Computed values

We ran r2SCAN meta-GGA on a Ge interstitial defect in 4H-SiC (in the lowest form on its migration path) (remark: a rival form or path lies close; not checked against measurements) and found that its Ω_rel at q = 0 is 25.4 Å^3.